DFT results

* amorphous InGaZnO4, Ga atom (neighbours O at 1.81, 1.85 and 1.89 Å; H at 1.60 Å; nearest metal Ga at 3.18 Å; 1.6 Å from the defect) at an O vacancy holding two H (charge +2; as one H on metal and a hydroxyl; the missing O was bonded to 1 In, 1 Ga and 1 Zn; nearest metals Ga at 1.8 Å, In at 2.4 Å, Zn at 2.5 Å, Zn at 3.0 Å and Ga at 3.6 Å): HSE06 on r²SCAN geometries (remark: such values missed their lab check; a learned potential made the glass) ⁷¹Ga QCC (C_Q) 13.1 MHz, quadrupolar asymmetry 0.54